Simulation summary

Task: estimate the DFT (r2SCAN) result for a Zn atom (bonded to 3 O and 1 H; to 4 O without the defect; 1.72 Å from the defect) at interstitial H (charge -1; as H on metal; nearest metals Zn at 1.7 Å, Zn at 1.7 Å, Zn at 2.1 Å, Zn at 2.6 Å and In at 3.1 Å) in amorphous In-Zn mixed oxide with a molar In-to-Zn ratio of 1:5 (remark: not checked against measurements; a learned potential made the glass; usually not the lowest form at this charge; without the cell's charged background, about 0.2 eV higher per unit of positive charge; with the core hole its sign may differ).
Answer: initial-state Zn 1s binding-energy shift (relative to its element's mean in the defect-free film) 0.34 eV and initial-state Zn 1s binding-energy shift (relative to the same atom without the defect) 0.06 eV

Q: What does DFT (r2SCAN) give for a Zn atom (neighbours O at 1.99, 2.06 and 2.07 Å; H at 1.64 Å; nearest metal In at 2.90 Å; 1.64 Å from the defect) at an O vacancy with one H 2.7 Å away (charge -1; as H on metal; the missing O was bonded to 1 In, 1 Ga and 1 Zn; the metals nearest to the vacant site are Ga at 1.6 Å, Zn at 1.7 Å, In at 2.3 Å, Zn at 3.2 Å and Zn at 3.7 Å) in non-crystalline In–Ga–Zn oxide with [In]:[Ga]:[Zn] = 5:1:6 (remark: not checked against measurements; a learned potential made the glass; it may ionize in a larger cell; metals trap two of the electrons, and in HSE06 such forms are almost never as stable as charge +1; without the cell's charged background, about 0.2 eV higher per unit of positive charge; with the core hole its sign may differ)?
A: The initial-state Zn 1s binding-energy shift (relative to its element's mean in the defect-free film) is 0.11 eV and the initial-state Zn 1s binding-energy shift (relative to the same atom without the defect) is -0.11 eV.